DFT results

crystal; space group; case; method; remark; result
In; I4/mmm; (100) surface, 16.8 Å film; r2SCAN+SOC; -; mean density of states in a window of roughly ±0.2 eV centred on EF 0.379 states/eV per atom
RuCoGeSi; -; slab model of the (100) surface, thickness t ≈ 14 Å (ordered-cell indices); DFT (PBEsol); -; "mean density of states in a window of roughly ±0.2 eV centred on EF 0.548 states/eV per atom; spin polarisation near the Fermi level -10.19 %; highest spin moment of any atom 0.622 Bohr magnetons"
Pd; Fm-3m; -; WC; -; "mean density of states in a window of roughly ±0.2 eV centred on EF 2.109 states/eV per atom; average Fermi velocity 2.990 10⁵ m/s"
elemental tantalum (Ta); Im-3m; (001) surface plane, 10.0 Å thick film; DFT (PBEsol); -; mean density of states in a window of roughly ±0.2 eV centred on EF 0.824 states/eV per atom
dhcp Co; P63/mmc; (0001) surface, 13.9 Å film; DFT-LDA; -; "mean density of states in a window of roughly ±0.2 eV centred on EF 0.902 states/eV per atom; spin polarisation near the Fermi level -58.80 %; highest spin moment of any atom 1.667 Bohr magnetons"
α-nickel sulphide(10-10) slab; P63/mmc; 5.9 Å thick film; DFT (PBE); doubtful; mean density of states in a window of roughly ±0.2 eV centred on EF 0.545 states/eV per atom
Pt-Cd-Pb compound PtCdPb; -; slab model of the (110) surface, ≈9 Å thick, Cd → Li substitution at the outermost Cd sites; DFT (PBEsol); doubtful; mean density of states in a window of roughly ±0.2 eV centred on EF 0.504 states/eV per atom
iron monoboride (FeB); Cmcm; (001) surface plane, 7.4 Å thick film; DFT (PBEsol); -; "mean density of states in a window of roughly ±0.2 eV centred on EF 0.790 states/eV per atom; spin polarisation near the Fermi level -59.20 %; highest spin moment of any atom 1.629 Bohr magnetons"
CoCu; P-6m2; (11-20) surface, 7.4 Å film; DFT (PBEsol); -; "mean density of states in a window of roughly ±0.2 eV centred on EF 1.120 states/eV per atom; spin polarisation near the Fermi level -72.69 %; highest spin moment of any atom 1.782 Bohr magnetons"
CuAlTe2; R-3m; -; DFT (PBE); -; "mean density of states in a window of roughly ±0.2 eV centred on EF 0.467 states/eV per atom; average Fermi velocity 5.644 10⁵ m/s"
PdAuSn8; C222; (010) surface, 11.5 Å film; revPBE; -; mean density of states in a window of roughly ±0.2 eV centred on EF 0.435 states/eV per atom
HfTiSi2 (hafnium titanium silicide); Pmn21; (100) surface plane, 3.7 Å thick film; DFT (PBEsol); -; mean density of states in a window of roughly ±0.2 eV centred on EF 0.742 states/eV per atom